| compound | space group | expt. | theory | calculated band gap [eV] |
|---|---|---|---|---|
| BeLi2Br4 | I-42m, #121 | - | M06-SX | 6.55 |
| La3FeSb | P4mm, #99 | - | r²SCAN-L | 0.00 |
| BaSe | R3m, #160 | BaSe (NaCl type, Fm-3m): band gap 3.42 eV (single crystal, 2 K, indirect, X conduction band to Γ valence band) | SCAN+rVV10 | 2.37 |
| Na3Li3TePo2 | Imm2, #44 | - | DFT-PBEsol | 1.75 |